DFT results

- ZrCoPr2O6 (Fm-3m): GGA-PBE computed electronic band gap 0.00 eV
- AuBiTe2 (P3m1): rev-vdW-DF2 formation energy 0.10 eV atom⁻¹
- PbSiCSe (R3m), at 2 gigapascals: GLLB-SC (remark: doubtful) hole effective mass (harmonic mean over directions) 0.501 m0
- TiTaSi2 (Cmmm), (010) plane strained biaxially by +1.6%: DFT-LDA computed electronic band gap 0.00 eV
- V2CrNbTa2C4 (Pm): revTPSS (remark: doubtful) volume per atom 11.3 Å3/atom
- Zr2N (P4_2/mnm): rSCAN electronic density of states near the Fermi level (within about 0.2 eV) 0.436 states/eV per atom
- Cd2CrO4 (I4/mmm): PET-OMat-S (machine-learned potential) volume per atom 12.1 Å3/atom
- Ta2Na2P3Cl3 (Amm2): PET-OMat-S (machine-learned potential) frequency of the lowest Γ-point optical mode (negative values denote imaginary frequencies) -90.09 cm⁻¹
- NbSTe (P-6m2): PBE+D3(BJ) electronic density of states near the Fermi level (within about 0.2 eV) 1.160 states/eV per atom, stiffness matrix element C11 60.99 GPa, stiffness matrix element C12 68.20 GPa, stiffness matrix element C13 24.72 GPa, stiffness matrix element C33 71.07 GPa, stiffness matrix element C44 13.11 GPa
- MnFePd6 (P4/mmm), -1.5% biaxial strain in the (001) plane: RPBE net magnetic moment μ 1.09 μ_B/atom
- Ti4MgO8 (R-3m): MACE-MPA-0 (machine-learned potential) volume per atom 11.6 Å3/atom
- BaSc2SnO6 (R32), at 16 GPa: GGA-PBEsol volumetric change -9.754 %
- InLiOTe (Pmm2), (001) plane strained biaxially by -1.5%: r²SCAN (remark: doubtful: it relaxed to a cell whose proportions differ from the given one's by over 8%) frequency of the lowest Γ-point optical mode (negative values denote imaginary frequencies) 59.73 cm⁻¹
- ordered Sn0.5Ge0.5Sb2Se4 (Cm), (010) plane strained biaxially by +3%: GGA-PBEsol d_max from Sb to its first coordination shell 3.378 angstrom, lattice strain perpendicular to the (010) planes -0.405 %
- NbSiC2 (P3m1), (0001) plane strained biaxially by +2%: r²SCAN unit cell dimension a 3.288 angstrom, c 10.79 angstrom, density 4.769 g/cm3, ⟨d_NN⟩ 1.968 angstrom, shortest C–neighbor distance in the first coordination shell 1.867 angstrom, d_max from C to its first coordination shell 2.179 angstrom
- Y6TaNbO14 (C2/m): SevenNet-l3i5+D3(BJ) (machine-learned potential) frequency of the lowest Γ-point optical mode (negative values denote imaginary frequencies) -77.55 cm⁻¹
- SrCsCl3 (Cm), [100] axis strained uniaxially by +0.75%: r²SCAN computed electronic band gap 5.74 eV
- HfSSe (P-3m1): HSEsol computed min. direct gap 1.695 eV
- MoW2Si6 (C222), +2.4% equibiaxial strain in (001), other strain components zero: GGA-PBE strain energy 21.97 meV/atom, mean in-plane stress σ_∥ (positive = tensile) 10.24 GPa
- ScInCu2O4 (C2/m): MACE-MPA-0 (machine-learned potential) bulk modulus K 118 GPa
- Pt2NbS2Te4 (P3m1), (0001) plane strained biaxially by +2%: PBE+D3(BJ) lattice strain perpendicular to the (0001) planes -2.586 %
- ordered MgSn0.25Ge0.25Si0.5O3 (P1), +2% equibiaxial strain in (100), other strain components zero: DFT-LDA electron effective mass 0.46 m0
- Pb2Ti3S2 (R-3m): SevenNet-0 (machine-learned potential) frequency of the lowest Γ-point optical mode (negative values denote imaginary frequencies) 60.42 cm⁻¹
- ordered InTe0.25Se0.5S0.25 (P3m1), ordered P3m1 structure with 12% unlike-atom pairs: PBE+D3(BJ) formation energy -0.43 eV atom⁻¹